Simulation summary

stack of two NiC2N2S2 monolayers by r2SCAN+rVV10 => work of separation 0.228 J/m2, shear stiffness 12.9 GPa/nm, interlayer distance between facing atomic planes 2.77 Å
antifluorite Rh2P(100) on cubic BaO(100) by r2SCAN+rVV10 (remark: this method failed a lab check: work of separation) => work of separation 1.89 J/m2
hexagonal Hf(0001) on WC-type MoP(0001) by r2SCAN+rVV10 => work of separation 5.94 J/m2, shortest nearest-neighbor distance across the interface 2.64 Å, work function difference (film minus the substrate) -1.21 eV
P63/mmc MoTe2(0001) on F-43m BeS(110), fit 3 by r2SCAN+rVV10 => work of separation 0.241 J/m2, shortest nearest-neighbor distance across the interface 3.60 Å, dipole potential step across the interface -0.00140 eV
rock-salt LiF(100) on cubic KMnF3(100) by r2SCAN+rVV10 => work of separation 0.882 J/m2, shortest nearest-neighbor distance across the interface 2.04 Å, dipole potential step across the interface 0.121 eV
cubic LiCl(100) on orthorhombic Si2N2O(110) by r2SCAN+rVV10 => work of separation 1.12 J/m2, shortest nearest-neighbor distance across the interface 1.96 Å, dipole potential step across the interface -0.841 eV
fcc Pt(111) on cubic CdS(111)B, lattice match 2 by r2SCAN+rVV10 (remark: this method failed a lab check: work of separation) => work of separation 1.84 J/m2
cubic Li2Se(111) on cubic Ge(111) by r2SCAN+rVV10 => work of separation 0.583 J/m2, shortest nearest-neighbor distance across the interface 2.98 Å, dipole potential step across the interface -1.18 eV
cubic Ca(111) on tetragonal Nb5Se4(100) by r2SCAN+rVV10 => work of separation 1.05 J/m2, shortest nearest-neighbor distance across the interface 2.73 Å, work function difference (film minus the substrate) -0.984 eV
trigonal Ta2C(01-11) on monoclinic HgCdO2(010) by r2SCAN+rVV10 (remark: this method failed a lab check: work of separation) => work of separation 4.91 J/m2
cubic LiBr(110) on orthorhombic Ag2GeS3(110), lattice match 2 by r2SCAN+rVV10 => work of separation 0.350 J/m2, shortest nearest-neighbor distance across the interface 2.42 Å, dipole potential step across the interface -0.804 eV
tetragonal Nb3Si2(110) on hexagonal Ta2GaC(0001) by r2SCAN+rVV10 => work of separation 4.81 J/m2, shortest nearest-neighbor distance across the interface 2.51 Å, work function difference (film minus the substrate) -0.531 eV